* CCHC adsorbed on Rh(111) precovered with 4.0 CH3C per nm², 1.01 nm² cell: rev-vdW-DF2 adsorbate net charge from Bader charge analysis -0.66 e, ΔΦ_ads -0.10 eV, top harmonic vibrational frequency of the adsorbed species 3019 cm-1
* CH₃C(C)CH adsorbed on Ru(0001) already carrying 3.9 N adatoms per square nanometre, 1.02 nm² cell: rev-vdW-DF2 (remark: the layer rearranges into a higher form than its reference, and a lower one may exist; the search may have missed a lower arrangement of the layer) adsorbate net charge from Bader charge analysis -0.65 e, ΔΦ_ads -0.56 eV, top harmonic vibrational frequency of the adsorbed species 3030 cm-1
* O₂ on the Ge(100)-(2×1):Cl surface, one Cl on every dimer atom, coverage 0.78 per nm², intact: r²SCAN+rVV10 (remark: distant slab atoms move, so it may depend on the cell's size; at best metastable, as a reacted form is lower in r2SCAN+rVV10; a bond of the surface opens) Q_Bader(adsorbate), net -1.29 e, E_vac(after adsorption) − E_vac(before adsorption) 0.03 eV, absolute Hirshfeld spin moment of the adsorbate 0.00 Bohr magnetons
* Si₂Cl₆* on Ni/Si-terminated NiSi(111) with Si* preadsorbed at 2.6 nm⁻², 1.16 nm² cell: rev-vdW-DF2 adsorbate net charge from Bader charge analysis -0.07 e, ΔΦ_ads -0.15 eV, top harmonic vibrational frequency of the adsorbed species 585 cm-1
* NH3 adsorbed on α-cristobalite SiO2(101) with 4.9 Si-CH3 per nm², coverage 0.61 per nm², intact: r²SCAN+rVV10 Q_Bader(adsorbate), net 0.01 e, E_vac(after adsorption) − E_vac(before adsorption) 0.07 eV
* Ti(OiPr)4 adsorbed on hydroxylated anatase TiO2(001), with 4.7 terminal OH per nm², coverage 0.39 per nm², intact: r²SCAN+rVV10 (remark: the real surface's reconstruction is left out) Q_Bader(adsorbate), net 0.18 e, E_vac(after adsorption) − E_vac(before adsorption) -0.83 eV
* SiCl4 adsorbed on Mo(110), with half a layer of O in threefold hollows (2×1), coverage 0.89 per nm², intact: r²SCAN+rVV10 (remark: at best metastable, as a reacted form is lower in r2SCAN+rVV10) Q_Bader(adsorbate), net 0.00 e, change in work function on adsorption (ΔΦ) -0.37 eV
* HF adsorbed on the bare a-Al₂O₃ surface (a = amorphous), coverage 0.90 per nm², intact: r²SCAN+rVV10 (remark: one small patch, and a learned potential made the glass; at best metastable, as a reacted form is lower in r2SCAN+rVV10) Q_Bader(adsorbate), net -0.08 e, E_vac(after adsorption) − E_vac(before adsorption) -0.03 eV